First-principles data

Mo substituting for Al at the Σ3 (112)[1-10] symmetric tilt grain boundary in CsCl-type NiAl, one solute atom per 0.80 nm² by RPBE (remark: not checked against measurements) => E<sub>seg</sub> at the most stable segregation site, relative to a substitutional site in bulk NiAl (negative if bound) -0.22 eV